Calculated properties

With DFT-r2SCAN, we obtain for N diffusion along the coincidence interface of Cu(111) with Ta-terminated trigonal Ta2N(0001) (13:9 coincidence cell, rotation angle 13.9°, Ta₂N strained by -1.2% and -1.2%) (remark: this method missed its lab check; an idealized interface) an energy of the substitutional N above the most stable state of N there of 0.27 eV.